First-principles data

Within GGA-PBEsol, a Hf₅AgSn₃(101̄0) slab (P6₃/mcm) is found to have a surface energy of 1.47 J m⁻². NiCrTiS₄ (Cm) was studied in r²SCANh, where its volume equals 16.7 Å³/atom. Within r²SCAN, the (112) surface of Y2ZnSi3 (Imm2) is found to have a surface energy of 1.07 J m⁻². SrPd₂Ge₂ (I4/mmm) was studied in r²SCAN+rVV10, where its magnetization M equals 0.00 μ_B/atom. a La₅O₂NS₄(315̄) slab (C2/m) was studied in r²SCAN, where its surface energy equals 0.84 J m⁻². Within r²SCAN+rVV10, the (110) surface of As16S17 (P1) is found to have a surface energy of 0.15 J m⁻². In₄Sn₃O₁₂ (P1̄) was studied in HSE, where its calculated band gap equals 2.83 eV. When In4Sn3O12 (phase not stated) is measured, the optical gap is 3.5 eV (film, 1e+21 carriers per cm³, 298 K, rough value, sputtered at room temperature, degenerate n-type, optical transmission). Bi₃CuO₆ (P2/m) was studied in r²SCAN+U, where its shear modulus equals 37 GPa and its Young's modulus E equals 97 GPa. Within diffusion Monte Carlo on cohesion (with LDA's fixed nodes, against r²SCAN), SrCaMgSi₂O₇ (P2₁) is found to have a diffusion Monte Carlo correction to the cohesive energy of -0.02 eV per atom. Within HSE, FeN (iron mononitride) (F4̄3m) is found to have a calculated minimum direct band gap of 2.40 eV. Within r²SCAN, KNa2FeO3 (Pnma) is found to have a magnetization M of 0.00 μ_B/atom. SrAs₂O₆ (P3̄1m) was studied in HSE, where its calculated minimum direct band gap equals 5.87 eV.